Calculated properties

clean monoclinic ZrO2(001), ordered monolayer of the phosphonic acid C8H19O3P (R-PO(OH)2 → RPO3H* + H*, R = octyl, H* on a surface anion), 3.73 × 10¹⁴ molecules/cm², 1 per cell
functional: rev-vdW-DF2
remark: this kind of calculation missed its lab check
film thickness from the topmost atom of the uncoated substrate to the topmost atom of the monolayer, ignoring hydrogen: 8.8 Å

clean Ta(110) single-crystal surface, ordered monolayer of the phosphonic acid C10H6F17O3P (R-PO(OH)2 → RPO3* + H2, R = 1H,1H,2H,2H-perfluorodecyl), 3.26 × 10¹⁴ molecules/cm², 1 per cell
functional: rev-vdW-DF2
remark: this kind of calculation missed its lab check
film thickness from the topmost atom of the uncoated substrate to the topmost atom of the monolayer, ignoring hydrogen: 14.4 Å